Simulation summary

Q: What does HSE06 hybrid DFT give for NaSbSe2 (R-3m) (-0.75% (11-20) biaxial strain)?
A: The average volume per atom is 26 Å3/atom.

Q: What does DFT (PBEsol) give for ordered AlP0.4Sb0.6 (I-4m2)?
A: The harmonic mean of the directional hole effective masses is 0.225 m₀, the Voigt–Reuss–Hill shear modulus is 33.87 GPa, the isotropic Young's modulus in the Voigt–Reuss–Hill (VRH) scheme is 86.43 GPa, the elastic stiffness c11 is 117.4 GPa and the elastic stiffness c12 is 28.22 GPa.

Task: estimate the r2SCAN meta-GGA result for CuPt3 (Pmmm).
Answer: average DOS within approximately ±0.2 eV of the Fermi level 1.273 states/eV per atom, ⟨v_F⟩ 2.858 10⁵ m/s, Voigt–Reuss–Hill shear modulus 58.64 GPa, isotropic Young's modulus in the Voigt–Reuss–Hill (VRH) scheme 162.8 GPa, ν_VRH 0.388 and longitudinal sound speed in the polycrystalline material 4.156 km/s

Q: What does PET-MAD-S 1.6 (machine-learned potential) give for intermetallic RuPt2Zn (P4/mmm)?
A: The elastic stiffness c44 is 96.13 GPa and the ν_VRH is 0.338.

Task: estimate the HSE06+BSE result for MgCdZnTeO6 (R3).
Answer: n(589 nm) with excitonic effects 2.014

Task: estimate the r2SCAN meta-GGA result for Mg5TiGa2 (C222).
Answer: average DOS within approximately ±0.2 eV of the Fermi level 0.446 states/eV per atom, electron spin polarization in an energy window around E_F -9.98 % and max. atomic spin moment m_s 1.460 μB

Task: estimate the DFT-LDA result for LaAgOSe (P4/nmm).
Answer: calculated E_gap 1.2 eV

Experiment gives unstrained MnCo2Sn (Fm-3m) a saturation moment per atom of 1.24 μB (low temperature compared to Tc, SQUID magnetometry).
Q: What does DFT (PBEsol) give for MnCo2Sn (Fm-3m) (+1.5% biaxial strain in the (001) plane)?
A: The net magnetic moment μ is 1.3 μ_B/atom.